Calculated properties

RPBE on rescaled r²SCAN geometries gives cleavage along a (111) plane doped with In at Si sites in CoSi₂ (space group No. 225) (C1 fluorite type, In density 2.05 nm⁻² (1/4 planar primitive cells), cell kept neutral, split between atomic planes 1.53 Å apart, Si as the outermost layer on each side) (remark: not checked against measurements) a change in relaxed cleavage energy per indium atom (energy of segregation from the crystal to the cleaved surface, negative means embrittlement) of -1.68 eV, a relative change in relaxed W_sep vs. the pure crystal of -20.4 % and a relaxed work of separation W_sep (both surfaces combined) of 2.09 J/m2.